Simulation summary

At the r²SCAN+rVV10 level, EtCOOH adsorbed on α-cristobalite SiO2(101) with 2.4 OSiMe3 and 2.4 OH per nm² (coverage 0.61 × 10¹⁴ cm⁻², molecular state) (remark: distant slab atoms move, so it may depend on the cell's size; one of several forms of this termination; at best metastable, as a reacted form is lower in r2SCAN+rVV10) shows a Bader charge on the adsorbate (net, positive for electron loss) of -0.02 e and an adsorption-induced vacuum level shift of -0.15 eV.
At the BEEF-vdW on rev-vdW-DF2 geometries level, an ordered monolayer of the alcohol C10H5F17O (R-OH → RO* + H*, R = 1H,1H,2H,2H-perfluorodecyl, H* on a surface anion) on unmodified Cu2O (111) surface (grafting density 2.15 molecules/nm², 2 per simulation cell) (remark: this kind of calculation missed its lab check; such changes were mostly too negative; a non-stoichiometric surface may be more stable; protons moved, so the layer isn't quite the equation's product; includes a rearrangement of the surface) shows a ΔΦ (vacuum level shift, no band bending) of -0.97 eV.
At the transition-state theory on ωB97M-V//r²SCAN+rVV10 level, the reaction C2H4(g) → C2H4* (addition to dangling bonds; one C atom bonds to the bare site) at a bare C atom on otherwise H-covered diamond(001)-2×1 (a neighbouring C bears H, 1.01 nm² cell) (remark: r2SCAN+rVV10 missed its lab check on barriers) shows a log10 of the number of barrier crossings per second per free site from the gas at 1 Torr, 700 °C of 2.1, a log10 of the number of barrier crossings per second per free site from the gas at 1 Torr, 900 °C of 2.3 and a log10 of the number of barrier crossings per second per free site from the gas at 1 Torr, 1100 °C of 2.4.
According to r²SCAN, antipolar orthorhombic (Pbca) Hf0.5Zr0.5O2 doped with 12.5 cat.% Gd, charge-compensated by oxygen vacancies on 3.12% of the O sites (cell and ions relaxed to zero stress, single Hf14Zr14Gd4O62 SQS cell) (remark: not checked against measurements) has a total energy relative to the ferroelectric orthorhombic phase (Pca21) of 0.2 meV per formula unit.
According to r²SCAN+rVV10, wz-AlN with a cation-site In concentration of 33.3% ((0001)-oriented film at 0% biaxial strain, single Al32In16N48 special quasirandom structure) (remark: not checked against measurements) has a longitudinal wave velocity along the c axis at constant electric displacement of 8.47 km s⁻¹.
At the HSE06 ΔSCF on r²SCAN geometries level, the O_{i}–Al_{Zn} center in InGaZnO4 (space group P2/m) (Ga and Zn ordered in rows, charge +1, on the O site with 2 Ga at 1.89 to 1.90 Å and 2 Zn at 1.99 to 2.34 Å, atom: Ga with 4 O at 1.83 to 1.87 Å, 1.9 Å from the defect) (remark: such values missed their lab check, which had only other elements) shows a binding-energy shift of the Ga 2p photoemission peak from its position in the defect-free material of 0.67 eV.
According to PBEsol (partly with r²SCAN force constants) + Boltzmann transport (3- and 4-phonon and isotope scattering), monoclinic ZrO2 (c > b > a) (remark: not checked against measurements; the host's anharmonic force constants fit less well than usual) has an a-axis phonon thermal conductivity at 300 K of 10.4 W/m-K, a lattice thermal conductivity along the b axis at 300 K of 12.4 W/m-K and a phonon thermal conductivity normal to the (001) plane at 300 K of 9.30 W/m-K. Measurements on it find a thermal conductivity of 7.1 W/(m K) (monoclinic, ceramic, 298 K).
At the rev-vdW-DF2//r²SCAN+rVV10 level, the reaction HfCl4 → HfCl3* + Cl* at a full inhibitor layer of butanal (bound by butanal → C4H7O* + ½ H2; 5.6 per nm²) on TiN (100), bare (1.78 nm² surface unit cell) (remark: not checked against measurements; other bonds change too) shows a ΔE_r for forming the adsorbed products from the non-interacting reactants of -0.90 eV.
At the r²SCAN ΔSCF on r²SCAN+rVV10 geometries level, a surface Si atom (bonded to 3 Si, and to Br of the adsorbate; 0.2 Å below the adsorbate-free surface's top heavy atom) beside reacted TiBr4 (split into Br3Ti (on Si) and Br (on Si)) on bare Si(100) slab with p(2×2) dimer buckling (areal coverage of 0.85 per square nanometer) (remark: its lab check passed, but had no case like this; other products may be lower) shows an E_B(Si 2p3/2) (adsorbate-free surface E_vac = 0, calibrated to one experimental line) of 104.80 eV, a Si 2p3/2 binding energy shift relative to the substrate peak of 0.56 eV, a Si 2p3/2 XPS shift due to initial-state effects, measured from the substrate's own peak of 0.47 eV and a screening component of the substrate-referenced silicon 2p3/2 binding-energy shift of 0.09 eV.
At the GGA-PBEsol level, Se substituting for Cu at the Σ5 (310)[001] symmetric tilt grain boundary in fcc Cu (one Se atom per 0.20 nm² of boundary, pulled along its normal at 0 K with the lateral lattice held, 40-site bicrystal 3.6 Å across at its narrowest with boundaries 12 Å apart, strain counted from the clean bicrystal's length, tension positive) (remark: not fully relaxed) shows a normal stress at 14.25% elongation of 8.7 GPa and a normal stress at 15% elongation of 8.5 GPa.
According to RPBE//r²SCAN+rVV10, the reaction aniline → NHPh* + H* (dissociative adsorption) on bare Co(0001) (0.84 nm² cell) (remark: not checked against measurements) has a precursor-state adsorption energy before reaction (negative = bound) of 0.23 eV, a reaction energy relative to the separated reactants of 0.63 eV and an energy of reaction from isolated reactants to product, at the best site identified of 0.34 eV.
According to scalar-relativistic MP2, an isolated Ga⁰–Kr⁰ atom pair (lowest electronic state found, classical scattering, repulsive part of the potential, vs. center-of-mass energy) (remark: not checked against measurements) has a transport cross-section σ_tr at E = 100 eV of 4.16 Å², a transport cross-section σ_tr at E = 300 eV of 2.50 Å², a transport cross-section σ_tr at E = 1000 eV of 1.39 Å² and a transport cross-section σ_tr at E = 3000 eV of 0.723 Å².
According to r²SCAN+rVV10, a free-standing (111) film of 5 cation layers cut from polar orthorhombic (Pca21) Hf0.5Zr0.5O2 (polar axis c, Hf and Zr in alternate planes, with 2 H2O taken up on each face and 1 × (H⁺ taken off on the positive face and H⁺ added on the negative face) per 45 Å² cell) (remark: not checked against measurements) has an average bond length in cation layer 1 from the positive polar surface of 2.157 Å, an average bond length in cation layer 2 from the positive polar surface of 2.141 Å, an average bond length in cation layer 3 from the positive polar surface of 2.140 Å, an average bond length in cation layer 4 from the positive polar surface of 2.138 Å and an average bond length in cation layer 5 from the positive polar surface of 2.125 Å.
At the rev-vdW-DF2 level, O2 adsorbed on Ru(0001) precovered with 1.3 chd per nm² (1.59 nm² cell, chd: 1,3-cyclohexadiene) (remark: an adsorbed state may be short-lived; the search may have missed a lower arrangement of the layer) shows a shortest O-Ru distance (adsorbate O, surface Ru) of 1.97 Å and an adsorbate O–O bond length of 1.44 Å.
At the r²SCAN+rVV10 level, a free-standing wurtzite (P6_3mc) GaN(0001) slab with 4 cation layers (2×2 cell, with 1 × (N³⁻ added on the positive face and N³⁻ taken off on the negative face) per 35 Å² cell) (remark: not checked against measurements) shows a mean cation–N bond length for 3-coordinate N on the negatively polarized surface of 1.86 Å and an average Bader charge of N bonded to 3 cations at the negative polar face of -1.49 e.
According to PBE0-D3(BJ) on r²SCAN+rVV10 geometries, one Ar atom in vitreous Si4O5N2 (at one cell's limiting aperture, a ring window of 6 Si, 3 N and 3 O atoms, centered 2.01 Å from the closest atom of the undeformed glass, nearest contact Ar–O 2.62 Å) (remark: not checked against measurements; a learned potential made the glass) has an activation energy for permeation, from the gas phase to the top of the easiest path through the glass of 1.75 eV and an energy barrier for diffusion along the easiest path through the glass (highest point minus lowest-energy site) of 1.99 eV.